Simulation summary

Compound & System & Theory & Remark & Reaction energy ΔE for taking up the ligand [eV] \\
\hline
β-phase Si$_{3}$N$_{4}$(0001) with surface densities of 6.0 nm⁻² for fluorine and 6.0 nm⁻² for NH & reaction Si* + F* + CH3COOH(g) → Si(CH3COO)* + HF(g) at a top Si atom (originally bonded to 3 N and 1 F), A = 1.50 nm² per surface cell & HSE06-D3(BJ)//r2SCAN+rVV10 & not checked against measurements & 0.45 \\
α-AlF$_{3}$(11$\bar{2}$0) surface & reaction AlBr* + F* + SiBr4(g) → AlBr2* + SiFBr3(g) at a top Al atom (originally bonded to 5 F), A = 1.39 nm² per surface cell & RPBE//r2SCAN+rVV10 & not checked against measurements; a state may be metastable & 0.60 \\
fluorinated α-Al$_{2}$O$_{3}$ (0001) surface with an F coverage of 10.2 nm⁻² & reaction Al(NMe2)2* + F* + Ga(NMe2)3(g) → Al(NMe2)3* + GaF(NMe2)2(g) at a top Al atom (originally bonded to 3 F and 3 O), reconstructed surface, 1.37 nm² cell & RPBE//r2SCAN+rVV10 & not checked against measurements; a state may be metastable; the surface has many rebuilt forms, and lower ones may exist & 1.42 \\
GaF3(01-12) with one added GaF3 unit & reaction Ga(NH3)* + NH3(g) → Ga(NH3)2* at the added Ga atom (originally bonded to 6 F), 2.01 nm² cell & rev-vdW-DF2//r2SCAN+rVV10 & not checked against measurements; a state may be metastable & -1.57 \\
($\bar{1}$11) surface of HfF$_{4}$ & reaction Hf* + F* + Al(CH3)3(g) → Hf(CH3)* + AlF(CH3)2(g) at a top Hf atom (originally bonded to 6 F), A = 1.78 nm² per surface cell & HSE06-D3(BJ)//r2SCAN+rVV10 & not checked against measurements & 0.23 \\
fluorinated monoclinic ZrO2(-111), with 18.0 F per nm² & reaction Zr(CH3COO)2* + F* + CH3COOH(g) → Zr(CH3COO)3* + HF(g) at a top Zr atom (originally bonded to 6 F; already out on the surface, 6.4 Å from its lattice site), in a rebuilt form of the surface, 1.33 nm² cell & r2SCAN+rVV10 & not checked against measurements; includes a rearrangement of the surface; the surface has many rebuilt forms, and lower ones may exist; the surface is metastable, as it has a lower form & -0.48 \\
FeF$_{3}$(01$\bar{1}$2), fivefold site & reaction Fe(acac)* + F* + Hacac(g) → Fe(acac)2* + HF(g) at a top Fe atom (originally bonded to 5 F), A = 1.33 nm² per surface cell & r2SCAN+rVV10 & not checked against measurements; a state may be metastable; crowded by its periodic images & 0.31 \\
ZnF$_{2}$(110) with a single extra ZnF$_{2}$ formula unit & reaction ZnBr* + F* + SiBr4(g) → ZnBr2* + SiFBr3(g) at the added Zn atom (originally bonded to 5 F), A = 1.65 nm² per surface cell & rev-vdW-DF2//r2SCAN+rVV10 & not checked against measurements & -0.93 \\
β-ZrF4(100) & reaction Zr(acnac)* + F* + Hacnac(g) → Zr(acnac)2* + HF(g) (acnac = 4-iminopent-2-en-2-olate) at a top Zr atom (originally bonded to 6 F), 1.54 nm² cell & rev-vdW-DF2//r2SCAN+rVV10 & not checked against measurements; a state may be metastable; crowded by its periodic images & 0.49 \\
amorphous-phase ZrF$_{4}$ & reaction Zr* + F* + HI(g) → ZrI* + HF(g) at a top Zr atom (originally bonded to 6 F), A = 1.39 nm² per surface cell & HSE06-D3(BJ)//r2SCAN+rVV10 & not checked against measurements; one site of one small amorphous model & 0.24 \\
(110) surface of CuCl & reaction Cu(N2H4)* + N2H4(g) → Cu(N2H4)2* at a top Cu atom (originally bonded to 3 Cl), A = 1.60 nm² per surface cell & r2SCAN+rVV10 & not checked against measurements; the whole slab distorted, so it may not be the real surface & -1.30 \\
clean SnO$_{2}$(110) (rutile) & reaction Sn(dmae)2* + Hdmae(g) → Sn(dmae)3* + H* (on O) (dmae = 2-dimethylaminoethoxide) at a top Sn atom (originally bonded to 5 O), A = 1.29 nm² per surface cell & ωB97M-V//r2SCAN+rVV10 & not checked against measurements; a state may be metastable; crowded by its periodic images; sensitive to the slab's thickness; the last uptake includes an O atom's return to its site & -2.41 \\
(01$\bar{1}$2) surface of InF$_{3}$ & reaction In* + PEt3(g) → In(PEt3)* at a top In atom (originally bonded to 6 F), A = 1.17 nm² per surface cell & rev-vdW-DF2//r2SCAN+rVV10 & not checked against measurements & -1.56 \\
(10$\bar{1}$4) surface of MnCl$_{2}$ & reaction Mn* + Cl* + CH3SH(g) → Mn(SCH3)* + HCl(g) at a top Mn atom (originally bonded to 5 Cl), A = 1.58 nm² per surface cell & RPBE//r2SCAN+rVV10 & not checked against measurements & 0.57 \\
clean TiO$_{2}$(110) (rutile) & reaction Ti(dmae)* + Hdmae(g) → Ti(dmae)2* + H* (on O) (dmae = 2-dimethylaminoethoxide) at a top Ti atom (originally bonded to 5 O), A = 1.15 nm² per surface cell & HSE06-D3(BJ)//r2SCAN+rVV10 & not checked against measurements; a state may be metastable; crowded by its periodic images; sensitive to the slab's thickness & -0.34 \\
(110) surface of NiF$_{2}$ & reaction Ni(C2H5)* + F* + Zn(C2H5)2(g) → Ni(C2H5)2* + ZnF(C2H5)(g) at a top Ni atom (originally bonded to 5 F), A = 1.20 nm² per surface cell & rev-vdW-DF2//r2SCAN+rVV10 & not checked against measurements; electrons also move or pair; its electronic state is in doubt & 0.39 \\
CaO(100) at zero adsorbate coverage & reaction CaCl2(py)* + pyridine(g) → CaCl2(py)2* (py = pyridine) at a top Ca atom (originally bonded to 5 O), A = 1.37 nm² per surface cell & HSE06-D3(BJ)//r2SCAN+rVV10 & not checked against measurements; a state may be metastable; crowded by its periodic images & -0.15 \\
(111) surface of SrF$_{2}$ & reaction Sr* + PMe3(g) → Sr(PMe3)* at a top Sr atom (originally bonded to 7 F), A = 1.29 nm² per surface cell & rev-vdW-DF2//r2SCAN+rVV10 & not checked against measurements & -0.48 \\
(001) surface of SnF$_{4}$ & reaction Sn(SCH3)3* + F* + CH3SH(g) → Sn(SCH3)4* + HF(g) at a top Sn atom (originally bonded to 6 F), A = 1.65 nm² per surface cell & RPBE//r2SCAN+rVV10 & not checked against measurements; a state may be metastable & -0.33 \\
CoCl$_{2}$(10$\bar{1}$4) with a single extra CoCl$_{2}$ formula unit & reaction Co* + en(g) → Co(en)* (en = ethylenediamine) at the added Co atom (originally bonded to 4 Cl), A = 1.49 nm² per surface cell & r2SCAN+rVV10 & not checked against measurements & -2.48 \\
Ni(111) with a single adatom & reaction NiCl2* + TMEDA(g) → NiCl2(TMEDA)* (TMEDA = tetramethylethylenediamine) at the added Ni atom (originally bonded to 3 Ni), A = 1.30 nm² per surface cell & rev-vdW-DF2//r2SCAN+rVV10 & not checked against measurements; a state may be metastable & -1.57 \\
chlorinated m-HfO$_{2}$($\bar{1}$11), Cl areal density 9.2 × 10¹⁴ cm⁻² & reaction Hf(acnac)2* + Cl* + Hacnac(g) → Hf(acnac)3* + HCl(g) (acnac = 4-iminopent-2-en-2-olate) at a top Hf atom (originally bonded to 4 O and 3 Cl), A = 1.31 nm² per surface cell & HSE06-D3(BJ)//r2SCAN+rVV10 & not checked against measurements; includes the strain of a crowded layer; may include a rearrangement of the surface & 0.39 \\